Computed values

Co2Ba2O5 in C2/c
functional: r2SCAN+U
V/N: 16.2 Å3/atom

Zn2C in Pn-3m
functional: r²SCAN
V/N: 14.7 Å3/atom